First-principles data

## NaCrSe₂ (sodium chromium selenide) (space group R-3m)
GGA-PBEsol results
heat of formation: -0.8 eV/atom